Calculated properties

Q: What does optB86b-vdW on r2SCAN geometries give for interstitial antimony diffusion in hexagonal WC in P-6m2 (remark: not checked against measurements)?
A: The activation energy for migration within the (001) plane is 4.35 eV, the upper bound on the 3D migration barrier is 6.04 eV and the highest saddle-point energy along the Sb diffusion path relative to bulk Sb is 17.11 eV.

Task: estimate the harmonic transition-state theory on rev-vdW-DF2 result for the decomposition of chemisorbed or physisorbed CH3CH(CH2)NCCH3 to surface-bound CH3C(CH2)NCCH3 and H on Co/Si-terminated CoSi2(110) (remark: this method missed its lab check on barriers; the surface itself rearranges).
Answer: log10 of the reverse rate coefficient in s⁻¹ per surface site at 300 °C, for unit coverages of the reacting species 8.0

Task: estimate the HSE result for C on O's site next to Ti on Hf's site in HfZrO4 in Pc (polar orthorhombic phase, Hf and Zr in alternate (001) planes, charge -1, spin 1/2, on the O site with 2 Hf and 1 Zr at a mean 2.11 Å, about C1 symmetry, nucleus: O with 1 Hf at 2.07 Å, 2 Zr at 2.08 to 2.19 Å and 1 Ti at 2.42 Å, 2.79 Å from the atom with the most spin) (remark: this charge is never the stable one).
Answer: ¹⁷O principal hyperfine coupling constant (smallest in magnitude) -15.8 MHz, intermediate-magnitude principal value of the ¹⁷O hyperfine tensor -16.0 MHz, oxygen-17 hyperfine interaction tensor eigenvalue farthest from zero -29.7 MHz and A_iso^core(¹⁷O) 3.34 MHz

Q: What does B3LYP-D4/C-PCM with 12 explicit outer waters give for [Hf(C2H3O2)2(OH)3(H2O)]− in water (pentagonal bipyramidal, singlet, ligand bound by 3 carboxyl O; ligand, in any protonation state: acetate)?
A: The mean Hf–O_carboxyl distance is 2.276 Å, the average Hf–OH bond length is 2.062 Å, the mean Hf–O(aqua) distance is 2.322 Å, the count of donated hydrogen bonds to outer-sphere water is 3 and the number of H-bonds accepted from outer-shell waters is 8.

Q: What does HSE give for diffusion of the interstitial H along the Σ5 (210)[001] symmetric tilt grain boundary in diamond-cubic Si (charge 0) (remark: not checked against measurements)?
A: The migration energy barrier in the [001] direction is 0.35 eV, the migration energy barrier in the [1-20] direction is 0.65 eV, the lowest-direction migration energy relative to bulk is -0.05 eV and the migration barrier in the easiest direction minus the bulk's, plus the segregation energy is -0.46 eV.

Q: What does HSE give for a near-interfacial C DB (three back bonds to Si) with added S in a stack of SiO2 on {0001}-oriented 4H-SiC (1.0 Å inside 4H-SiC from interface 2, SiO2/4H-SiC on the (000-1) C face) (remark: one site in one model; shallow levels aren't counted; a lower structure may be missing)?
A: The q(EF = E_VBM), 4H-SiC is 1 e and the stable charge state for EF at the 4H-SiC conduction band minimum is -1 e.

Task: estimate the DD-PBE0 on HSE06 geometries result for Li on Ga's site next to N on O's site in beta-Ga2O3 in C2/m (charge +1, spin 1, on the Ga site with 4 O at a mean 1.84 Å and the O site with 3 Ga at a mean 1.91 Å, about C1 symmetry, nucleus: Li with 3 O at 1.76 to 1.92 Å and 1 N at 2.36 Å, part of the defect, 2.36 Å from the atom with the most spin).
Answer: ⁷Li isotropic hyperfine coupling constant 1.35 MHz, anisotropic ⁷Li hyperfine constant b (A∥ = a + 2b) 2.02 MHz, ⁷Li quadrupolar coupling constant CQ 0.42 MHz and spin-up minus spin-down electron count in the atom's Voronoi cell 0.009 electrons

Q: What does r2SCAN molecular dynamics give for the recoil ejection of Cl from the surface of hydroxylated monoclinic HfO2(001), with 7.6 bridging OH per nm², then modified (added HCl: 5.7 per nm²) (kick along the outward normal to the Cl atom, which has no covalent bonds to the surface and is outermost, 1.06 nm² cell at 0 K, one trajectory after a recoil of 5.597 eV)?
A: The potential energy gain after 10.3 fs is 0.49 eV, the potential energy gain after 19.3 fs is 1.12 eV, the potential energy gain after 29.8 fs is 1.80 eV, the potential energy gain after 41.8 fs is 2.41 eV and the potential energy gain after 55.3 fs is 2.91 eV.

Q: What does HSE06 on r2SCAN+rVV10 geometries give for wurtzite ZnO with La on 4.17% of the cation sites and compensating vacancies on 2.08% of the cation sites (stress-free, one quasi-random Zn45La2O48 cell) (remark: this method missed its lab check)?
A: The computed bandgap energy (counting any defect levels) is 2.74 eV.

Task: estimate the r²SCAN result for a pair made of silicon-site magnesium and silicon-site magnesium in 4H-SiC (hk configuration on the Si sublattice, M = 2 μB (q = 0) and 3 μB (q = -1), metastable geometry in the -1 charge state) (remark: the spin is unsure; may be a broken-symmetry spin state).
Answer: generalised configuration coordinate offset ΔQ between the 0 and -1 charge states 0.88 amu^½ Å and maximum ionic displacement between the 0 and -1 charge states 0.08 Å

Task: estimate the r2SCAN ΔSCF on r2SCAN+rVV10 geometries result for an O atom (bonded to C, and to C of the surface; accepting an H bond from O) of intact adsorbed acetylacetone (enol) on clean diamond C(100)(2×1), symmetric-dimer reconstruction (at a coverage of 0.99/nm²) (remark: not checked against measurements; at best metastable, as a reacted form is lower).
Answer: O 1s binding energy shift relative to O bonded to C in gas-phase acetylacetone 0.77 eV, initial-state part of the O 1s shift (relative to O bonded to C in gaseous Hacac) 2.23 eV and final-state effect on the O 1s binding-energy shift with respect to O bonded to C in gaseous acetylacetone -1.46 eV

Task: estimate the harmonic transition-state theory on rev-vdW-DF2 result for the reaction of adsorbed HCOOH with adsorbed F to give adsorbed HCOO and adsorbed HF on Rh(111) pre-covered with 9.9 F atoms per nm² (slab cell with a surface area of 1.01 nm²) (remark: this method missed its lab check on clean surfaces' barriers; an adsorbed state may be short-lived; only an estimate, as no saddle converged).
Answer: log10 of the reverse rate coefficient in s⁻¹ per surface site at 300 °C, for unit coverages of the reacting species 2.0

Task: estimate the r2SCAN on HSE06 geometries result for a pair made of oxygen-site carbon and zirconium-site tantalum in monoclinic ZrO2 (charge 0, spin 1/2, on the O site with 4 Zr at a mean 2.21 Å, about C1 symmetry, nucleus: O with 4 Zr at 2.15 to 2.27 Å, 2.76 Å from the atom with the most spin) (remark: this charge is never the stable one; in a test radical the isotropic part was over 25% off the all-electron value).
Answer: isotropic ¹⁷O HFCC -5.79 MHz and anisotropic part b of the ¹⁷O hyperfine interaction (A∥ = a_iso + 2b) -3.53 MHz

Task: estimate the transition-state theory on rev-vdW-DF2//r2SCAN+rVV10 result for the etch step CH3F(g) → CH3 (on 3 Nb) + F (on 3 Nb) (CH3F breaking its C-F bond) on bare Nb(110) surface (1.23 nm² slab cell) (remark: not checked against measurements).
Answer: log10 of the rate per vacant site in s⁻¹ for barrier crossing from the gas phase, 1 Torr and 25 °C 2.0, log10 of the rate per vacant site in s⁻¹ for barrier crossing from the gas phase, 1 Torr and 250 °C 2.7, log10 of the rate per vacant site in s⁻¹ for barrier crossing from the gas phase, 1 Torr and 600 °C 3.3, common logarithm of the elementary-step rate constant in s⁻¹ at 25 °C, referenced to the adsorbed state 7.3, common logarithm of the elementary-step rate constant in s⁻¹ at 250 °C, referenced to the adsorbed state 9.7 and common logarithm of the elementary-step rate constant in s⁻¹ at 600 °C, referenced to the adsorbed state 11.0

Q: What does DD-PBE0 on HSE06 geometries give for Ga on Ge's site next to Si on Ge's site in rutile GeO2 in P42/mnm (charge +1, spin 1, about Cs symmetry, nucleus: Si with 6 O at 1.73 to 1.85 Å, part of the defect, 4.62 Å from the atom with the most spin) (remark: the isotropic part lacks core polarization)?
A: The isotropic HFCC of ²⁹Si is 9.94 MHz and the silicon-29 dipolar hyperfine coupling constant (A∥ − A_iso)/2 is -0.30 MHz.

Task: estimate the r2SCAN ΔSCF on HSE06 geometries result for a Zr atom (bonded to 7 O at 2.21 to 2.67 Å and 1 Zr at 3.68 Å; 2.0 Å from the defect's centre; 2.4 Å into the amorphous ZrO2 from the interface) at an O vacancy (charge -2; 4.2 Å into the amorphous ZrO2 from the interface) in a stack of amorphous ZrO2 film on amorphous Al2O3 (remark: atoms' shifts narrowly missed their lab check; one small model of the interface).
Answer: ΔEB(Zr 3d) referenced to the average line position inside the a-ZrO2 layer without the defect -2.06 eV

Q: What does RPBE give for cubic BAs in F-43m ((100) equi-biaxial tensile straining with free Poisson relaxation perpendicular to the plane)?
A: The in-plane Cauchy stress (σ1 + σ2)/2 under 0.8% biaxial strain is 2.26 GPa, the in-plane Cauchy stress (σ1 + σ2)/2 under 2% biaxial strain is 5.37 GPa, the in-plane Cauchy stress (σ1 + σ2)/2 under 4% biaxial strain is 9.95 GPa, the in-plane Cauchy stress (σ1 + σ2)/2 under 6% biaxial strain is 13.8 GPa, the in-plane Cauchy stress (σ1 + σ2)/2 under 8% biaxial strain is 17.0 GPa and the in-plane Cauchy stress (σ1 + σ2)/2 under 10% biaxial strain is 19.6 GPa.

Q: What does r2SCAN-D4/SMD//B3LYP-D4 with 12 explicit outer waters give for the acid dissociation [Ta(C3H2O4)(C3H3O4)(OH)2(H2O)] ⇌ [Ta(C3H2O4)(C3H3O4)(OH)3]⁻ + H⁺ in water (ligand, in any protonation state: malonate) (remark: the same calculation in ωB97M-V/SMD missed its lab check; the method's mean absolute error on like measurements is 2.6 log units)?
A: The −log Ka at 25 °C is -1.9.

Task: estimate the r²SCAN result for hafnium at the coincidence-lattice interface of ruthenium (0001) with the titanium-terminated (111) face of TiN (solute coverage 1 atom per 1.01 nm², 16:13 coincidence cell, 13.9° rotation, TiN strained 0.3% and 0.3%) (remark: this method missed its lab check; an idealized interface, with no sites tried inside the TiN; the conductor would break within itself first).
Answer: effect of solute on work of separation, per solute atom, Rice-Wang (positive = cohesion-enhancing, negative = embrittling), TiN-side fracture surface carrying the solute 2.09 eV and ΔW_sep (solute on the TiN fracture surface) 0.33 J m-2

Q: What does HSE06 on r2SCAN geometries give for a Zn atom (bonded to 4 O; 3.77 Å from the defect) at an O vacancy holding two H (charge +2; as one H on metal and a hydroxyl; the missing O was bonded to 4 Zn; nearest metals Zn at 1.9 Å, Zn at 1.9 Å, Zn at 2.1 Å, Zn at 3.2 Å and Zn at 3.4 Å) in amorphous ternary oxide containing indium and zinc in a mole ratio of 1 to 3 (remark: such values missed their lab check; a learned potential made the glass; the sign means little, as η is near 1)?
A: The nuclear quadrupole coupling constant C_Q of ⁶⁷Zn is -10.5 MHz.

Task: estimate the r²SCAN result for an In atom (bonded to 5 O; 3.78 Å from the defect) at an O vacancy holding one H (charge -1; as H on metal; the missing O was bonded to 2 In and 2 Zn; nearest metals Zn at 2.0 Å, In at 2.0 Å, Zn at 2.2 Å, In at 2.4 Å and Zn at 3.1 Å) in amorphous 5:1:6 indium-gallium-zinc oxide (remark: such values missed their lab check, which had only other elements; a learned potential made the glass; it may ionize in a larger cell; metals trap two of the electrons, and in HSE06 such forms are almost never as stable as charge +1; the sign means little, as η is near 1).
Answer: ¹¹⁵In nuclear quadrupole coupling constant (C_Q) -265 MHz and asymmetry parameter η of the electric field gradient tensor 0.99

Task: estimate the rev-vdW-DF2//r2SCAN+rVV10 result for the reaction CH3(g) + H* → CH4(g) (abstraction by a radical) at a surface N atom on AlN(000-1) covered with H (top layer 75% H-covered, surface cell of 1.00 nm²) (remark: r2SCAN+rVV10 missed its lab check on barriers).
Answer: energy barrier relative to the adsorbed reactants 0.32 eV, TS energy relative to isolated reactants 0.11 eV and activation barrier for the reverse reaction, starting from the adsorbed products 0.38 eV

Task: estimate the DD-RSH-CAM result for Bi on Dy's site in Dy2O3 in Ia-3 (on the 8a site with 6 O neighbours at a mean 2.28 Å) (remark: spin-orbit coupling matters here, and is left out; the host's gap may be too wide; 4f levels left out).
Answer: (0/+2) charge transition level above the VBM 2.95 eV, (0/+2) charge transition level below the CBM 3.78 eV, (−2/0) charge transition level above the VBM 5.72 eV and (−2/0) charge transition level below the CBM 1.01 eV

Q: What does G0W0@ωB97X-D3(BJ)//ωB97X-D3(BJ) give for gaseous Rh(thd)(CO)2 (name: dicarbonyl(2,2,6,6-tetramethyl-3,5-heptanedionato)rhodium) (remark: not checked against measurements)?
A: The ionisation energy of occupied level 1, counted from the highest, degenerate levels grouped is 8.2 eV, the ionisation energy of occupied level 2, counted from the highest, degenerate levels grouped is 8.4 eV, the ionisation energy of occupied level 3, counted from the highest, degenerate levels grouped is 9.1 eV, the ionisation energy of occupied level 4, counted from the highest, degenerate levels grouped is 9.5 eV, the ionisation energy of occupied level 5, counted from the highest, degenerate levels grouped is 9.8 eV and the ionisation energy of occupied level 6, counted from the highest, degenerate levels grouped is 9.8 eV.